Computed values

Ga3Al5As4Sb4 (R3m), S substituting for Sb (site 4 of 4), 1 in 12; SevenNet-0 (machine-learned potential); substitution energy -1.14 eV